DFT results

We ran rSCAN on Hf1 Re1 Se4 (P2/m, #10) and found that its DOS within ~0.2 eV of E$_{F}$ is 0.477 states/eV per atom. When B2 FeCo (Pm$\bar{3}$m, #221) is calculated with PBEsol, the density ρ is 8.689 g/cc, the ⟨d$_{NN}$⟩ is 2.424 angstrom, the a-axis length is 2.799 angstrom and the mean Co-site bond distance (CN = 8) is 2.424 angstrom. In the lab, it shows a density of 8.23 g/cm³ (wairauite, calculated from X-ray cell) and a = 2.86 Å (wairauite). When Pt2PbSi (Pmc21) is calculated with PET-MAD-S 1.6 (machine-learned potential) (remark: without LO-TO splitting), the highest Γ-point phonon frequency is 357 cm⁻¹. We ran GFN1-xTB (tight binding) on ordered Sn$_{0.125}$Si$_{0.875}$ (R3, #146) and found that its mean atomic volume is 20.5 A^3/atom. We ran PBEsol on Ge2 Nb1 Si6 Ti2 Zr1 (C222, #21) ((010) in-plane biaxial strain of +0.8%) and found that its maximum distance from Nb to its first-shell neighbors is 2.813 angstrom and its out-of-plane strain ε$_{⊥}$ for the (010) orientation is -0.300 %. We ran PET-OMat-S (machine-learned potential) on Pt3 Sn2 Zn3 (Pmm2, #25) (-2.4% [100] uniaxial strain, lateral dimensions fixed) and found that its strain energy is 5.927 meV atom⁻¹ and its σ (uniaxial, tension positive) is -4.524 GPa. We ran r2SCAN+rVV10 on O4 Pb3 Zn1 (P4mm, #99) (+0.5% strain applied along the [100] axis) and found that its electron effective mass is 0.46 m₀. We ran PBE on a free-standing 2D crystal of Cl4 Mn1 Ni1 (with the lattice vectors of CdNiCl$_{4}$) and found that its IP is 6.37 eV.